Simulation summary

A freestanding sheet of WS$_{2}$ (tungsten disulfide) (-2% biaxial strain in its plane) was studied in GFN1-xTB (tight binding), where its energy relative to the unstrained cell equals 10.80 meV/atom and its mean in-plane stress, positive in tension equals -3.032 N/m.